Simulation summary

1. pristine molybdenum (110) substrate, surface Mo atom (bonded to 10 Mo, and to C of the adsorbate; level with the adsorbate-free surface's top heavy atom; one of 2 alike) beside intact adsorbed RuCpEt(CO)2, adsorption density 0.89 nm⁻²: RPBE ΔSCF on r2SCAN+rVV10 geometries (remark: its lab check passed, but had no case like this) Mo 3d5/2 BE (vs. E_F, one-point calibration to experiment) 227.55 eV, Mo 3d5/2 binding energy shift relative to the substrate peak -0.34 eV